With r2SCAN-D4/SMD//B3LYP-D4 with 12 explicit outer waters, we obtain for the reaction [Cd(H2O)7]²⁺ + F⁻ ⇌ [CdF(H2O)5]⁺ + 2 H2O in aqueous solution (remark: the same calculation in ωB97M-V/SMD missed its lab check; the method's mean absolute error on like measurements is 1.9 log units) a log10 of the association constant at 25 °C of 2.3.